LaFe2Si [C2/m]; optB88-vdW; mean density of states in a window of roughly ±0.4 eV centred on E_F 0.844 states/eV per atom; electron spin polarization in an energy window around E_F -11.01 %; largest local spin magnetic moment μ_spin 1.451 Bohr magnetons